DFT results

* In3Ga3As5Sb (space group Pmm2, orthorhombic): r2SCAN meta-GGA lattice constant a 4.216 Å, lattice constant b 12.62 Å, lattice constant c 5.984 Å
* D019 Ti3In (space group P6_3/mmc, hexagonal), copper substituting for indium (CuIn), 16.7% Cu: r2SCAN meta-GGA lattice constant a 5.845 Å, lattice constant c 4.761 Å, mean distance from the doped site to its 12 nearest neighbours 2.869 Å, change in volume per atom -2.059 %